Computed values

Calculations on C15 Laves phase TaV2 with optB88-vdW yield an energy of formation of -0.09 eV/atom.